- NbPtSi (F-43m): PBE elastic modulus C44 35.03 GPa, Voigt-Reuss-Hill Poisson ratio ν_VRH 0.424, speed of sound (longitudinal, polycrystalline) 4.724 km/s, isotropic aggregate V_S 1.711 km/s, Θ_D (elastic) 220.1 K
- Pb4SnTe5 (I4/mmm): GFN1-xTB (tight binding) elastic modulus C44 15.05 GPa, Voigt-Reuss-Hill Poisson ratio ν_VRH 0.279, speed of sound (longitudinal, polycrystalline) 4.266 km/s, isotropic aggregate V_S 2.360 km/s, Θ_D (elastic) 254.3 K
- monoclinic Sn₂Si₃C₄Ge (No. 8): SevenNet-l3i5 (machine-learned potential) elastic modulus C44 65.01 GPa, Voigt-Reuss-Hill Poisson ratio ν_VRH 0.295, Vickers hardness (empirical model) 10.17 GPa, speed of sound (longitudinal, polycrystalline) 6.798 km/s, isotropic aggregate V_S 3.664 km/s, Θ_D (elastic) 497.7 K
- rock-salt CdTe (Fm-3m): r²SCAN elastic modulus C44 19.44 GPa, Voigt-Reuss-Hill Poisson ratio ν_VRH 0.317, speed of sound (longitudinal, polycrystalline) 3.445 km/s, isotropic aggregate V_S 1.785 km/s, Θ_D (elastic) 195.3 K [experiment: CdTe (F-43m): longitudinal speed of sound 3.08 km/s; CdTe (sphalerite, F-43m): Debye temperature 163 K (0 K); CdTe (zincblende, F-43m): Poisson's ratio 0.41, transverse speed of sound 1.7 km/s (300 K)]
- simple cubic Bi, at 0.5 GPa: RPBE elastic modulus C44 6.01 GPa
- TaMo7N8 (P3m1): MACE-MPA-0 (machine-learned potential) elastic modulus C44 169.7 GPa, Voigt-Reuss-Hill Poisson ratio ν_VRH 0.307, speed of sound (longitudinal, polycrystalline) 7.728 km/s, isotropic aggregate V_S 4.080 km/s, Θ_D (elastic) 627.6 K
- rhombohedral Ga₂TeSe (No. 160): PET-MAD-S 1.6+D3(BJ) (machine-learned potential) elastic modulus C44 10.11 GPa, Voigt-Reuss-Hill Poisson ratio ν_VRH 0.234
- HgZnSe2 (P3m1): MACE-MPA-0 (machine-learned potential) elastic modulus C44 14.19 GPa, Voigt-Reuss-Hill Poisson ratio ν_VRH 0.343, speed of sound (longitudinal, polycrystalline) 3.242 km/s, isotropic aggregate V_S 1.586 km/s, Θ_D (elastic) 176.5 K